Computed values

r²SCAN gives ZnGa₂P₄ (#20) a V/N of 20 Å³ per atom.
r2SCAN+rVV10 predicts that Cs₂AuF (#11) has a V/N of 35 Å³ per atom.
r²SCAN gives Na₂PdGa (#194) a V/N of 22 Å³ per atom.
r2SCAN+rVV10 gives AuSbAs (#198) a V/N of 22 Å³ per atom.